Calculated properties

According to HSE06-D3(BJ)//r²SCAN+rVV10 with a ωB97M-V cluster correction, the etch step (*Ge)GeF3 + H2O(g) → *GeH + GeF3(OH)(g) (H2O breaking the last Ge-Ge back bond; once the site has reacted with 2 F2) on dimerized Ge(100)-(2×1) with one terminal Ge-F bond per dimer atom (1.28 nm² surface cell) (remark: r2SCAN+rVV10 missed its lab check on barriers; a barrierless path may exist; a higher saddle may lie on the way; may include the relief of strain in an etched pit; other bonds change too; the saddle covers only a later part of the step; the saddle covers only part of the step) has an energy barrier for the back reaction from the adsorbed product complex of 1.06 eV.
At the rev-vdW-DF2 level, the surface reaction Si3H8(ads) → SiH3SiHSiH3(ads) + H(ads) on Co/Si-terminated CoSi(100) initially covered with CO at 3.4 per nm² (surface cell area 1.17 nm²) (remark: not checked against measurements; it may split as it lands; an adsorbate has partly split) shows a surface reaction energy ΔE, each adsorbate in its own cell of -1.03 eV.
At the LAK with a full core hole on r²SCAN geometries level, an O atom (neighbours Ga at 1.80 Å (which has 4 O), In at 2.15 Å (6 O), In at 2.22 Å (6 O); 2.6 Å from the defect) at an O vacancy (charge 0; the missing O was bonded to 1 In, 2 Ga and 1 Zn; nearest metals Ga at 1.8 Å, In at 1.8 Å, Zn at 2.5 Å, Ga at 2.5 Å and Ga at 3.5 Å) in amorphous In-Ga-Zn oxide (In:Ga:Zn = 3:2:1) (1 eV broadening, energy scale calibrated to ZnO's measured peak) (remark: such values missed their lab check; a learned potential made the glass) shows an O K-edge XANES onset energy at σ = 0.25 Mb of 531.74 eV, a spectral centroid E_c of the oxygen K-edge absorption in the range 528 to 548 eV of 538.38 eV, an O K-edge XANES peak energy (peak 1 of 3) of 533.9 eV, an absorption peak position E_peak at the O K edge (peak 2 of 3) of 536.6 eV and an oxygen K-edge NEXAFS peak position (3rd peak out of 3) of 545.0 eV.
At the optB88-vdW//rev-vdW-DF2 level, H2O adsorbed on the Ir (100) facet (remark: the same calculation in rev-vdW-DF2 missed its lab check on binding energies) shows a harmonic Gibbs free energy of adsorption at 10 Pa and 200 °C of 0.49 eV, a harmonic Gibbs free energy of adsorption at 10 Pa and 300 °C of 0.69 eV and a harmonic Gibbs free energy of adsorption at 10 Pa and 400 °C of 0.90 eV.
According to DLPNO-CCSD(T)/CBS//B3LYP-D4 plus ωB97M-V/SMD solvation, the oxidation of the Si–H bond in the silicon cluster model SiH(SiH3)2–H by aqueous H2O2 (1 extra explicit H2O, 1 M etchant, multistep oxidation) (remark: this method missed its lab check) has a ΔG‡ at 25 °C (maximum rise in G from the reactants or any prior minimum) of 161.7 kJ/mol and a log10 of the per-bond transition state theory rate in s⁻¹ at 25 °C in 1 M etchant of -15.5.
According to RPBE, diffusion of the pair of substitutional S and a vacancy on Ir sites along the Σ5 (310)[001] symmetric tilt grain boundary in CsCl-type IrAl (remark: not checked against measurements; a path might leave an antisite behind; a lower path may exist) has a barrier height for diffusive migration along [1-30] of 4.66 eV, a minimum migration barrier over directions, relative to the bulk value of -1.89 eV and a migration barrier in the easiest direction minus the bulk's, plus the segregation energy of -3.00 eV.
At the HSE06 level, the Be-Be pair (Be_B–Be_B) in h-BN (at the measured lattice, charge 0, spin 1, about C1 symmetry, nucleus: Be with 3 N at 1.60 to 1.65 Å, part of the defect, 1.6 Å from the atom with the most spin) shows a smallest-magnitude principal ⁹Be hyperfine value of 3.55 MHz, a ⁹Be hyperfine tensor principal value intermediate in absolute size of 5.04 MHz and a largest-magnitude principal ⁹Be hyperfine value of 6.23 MHz.
According to HSE06 ΔSCF, an O atom (bonded to 3 Hf at 2.06 to 2.56 Å and 1 Zn at 2.13 Å; 2.2 Å from the defect's centre; 1.6 Å into the amorphous HfO2 from the interface) at an O vacancy (charge +2; 3.3 Å into the amorphous HfO2 from the interface) in a stack of amorphous HfO2 on amorphous InGaZnO4 (remark: atoms' shifts narrowly missed their lab check; one small model of the interface) has an oxygen 1s binding energy minus its average over the interior of the amorphous HfO2 lacking the defect of 0.56 eV.